Calculated properties

tetragonal Cu2CdSiTe4(001) with an orthorhombic Na3AgO2(110) overlayer / r2SCAN+rVV10 / work per unit area to separate the interface into two free surfaces: 0.711 J/m2 / minimum distance across the interface d_min: 1.86 Å / interface dipole potential step ΔV: -1.90 eV
Pm-3m MgPd(100) on Fm-3m TaN(100) / r2SCAN+rVV10 / work per unit area to separate the interface into two free surfaces: 2.44 J/m2 / minimum distance across the interface d_min: 2.16 Å / contact potential Vc: 1.51 eV
orthorhombic BeSiN2(120) with a monoclinic CoGe(100) overlayer / r2SCAN+rVV10 (remark: this method failed a lab check: work of separation) / work per unit area to separate the interface into two free surfaces: 2.23 J/m2
hexagonal AuSn(10-10) with a hexagonal Cd(10-10) overlayer / r2SCAN+rVV10 / work per unit area to separate the interface into two free surfaces: 1.16 J/m2 / minimum distance across the interface d_min: 2.84 Å / contact potential Vc: -0.379 eV
rhombohedral Bi3Se4(0001) with a hexagonal Ta2GaC(0001) overlayer / r2SCAN+rVV10 / work per unit area to separate the interface into two free surfaces: 3.42 J/m2 / minimum distance across the interface d_min: 2.57 Å / contact potential Vc: 0.310 eV
R-3c IrF3(10-11) on P42/mnm MgTa2O6(100) / r2SCAN+rVV10 / work per unit area to separate the interface into two free surfaces: 0.975 J/m2 / minimum distance across the interface d_min: 1.85 Å / interface dipole potential step ΔV: 1.26 eV
bilayer of Mn2Ga2S5 / r2SCAN+rVV10 (remark: this method failed a lab check: work of separation) / energy per unit area required to separate the layers: 0.267 J/m2
P-6m2 TaN(10-10) on Fm-3m SrSe(100) / r2SCAN+rVV10 (remark: this method failed a lab check: work of separation) / work per unit area to separate the interface into two free surfaces: 0.543 J/m2
hexagonal Cd(0001) with a bcc Li(111) overlayer / r2SCAN+rVV10 / work per unit area to separate the interface into two free surfaces: 1.28 J/m2 / minimum distance across the interface d_min: 2.71 Å / contact potential Vc: -0.939 eV
Pm-3m TmAu(110) on P2/c ScNbO4(010) / r2SCAN+rVV10 (remark: this method failed a lab check: work of separation) / work per unit area to separate the interface into two free surfaces: 1.58 J/m2
monoclinic Co2Al9(101) with an orthorhombic YSi(001) overlayer / r2SCAN+rVV10 / work per unit area to separate the interface into two free surfaces: 2.37 J/m2 / minimum distance across the interface d_min: 2.21 Å / contact potential Vc: -1.14 eV
Pnma Ni2Si(101) on R3m MoS2(0001) / r2SCAN+rVV10 (remark: this method failed a lab check: work of separation) / work per unit area to separate the interface into two free surfaces: 1.12 J/m2
I4/mmm In(110) on Pm-3m LaZn(100) / r2SCAN+rVV10 / work per unit area to separate the interface into two free surfaces: 1.96 J/m2 / minimum distance across the interface d_min: 2.84 Å / contact potential Vc: 0.0539 eV
tetragonal Ba4Sb2O(001) with a cubic Xe(111) overlayer / r2SCAN+rVV10 / work per unit area to separate the interface into two free surfaces: 0.165 J/m2 / minimum distance across the interface d_min: 4.08 Å / interface dipole potential step ΔV: -0.271 eV
orthorhombic CuTe(001) with a cubic TaC(100) overlayer / r2SCAN+rVV10 / work per unit area to separate the interface into two free surfaces: 0.873 J/m2 / minimum distance across the interface d_min: 3.05 Å / contact potential Vc: -1.04 eV
P-3m1 MgBr2(0001) on R-3m NaHoS2(0001) / r2SCAN+rVV10 / work per unit area to separate the interface into two free surfaces: 0.240 J/m2 / minimum distance across the interface d_min: 3.21 Å / interface dipole potential step ΔV: 0.213 eV